First-principles data

At the DFT (r2SCAN) level, GaLiN (P3̄m1) shows a G of 91 GPa and a Young's modulus of 214 GPa.

At the DFT (r2SCAN) level, VMnCo4Ge2 (I41/amd) shows a cell volume per atom of 12 Å³/atom.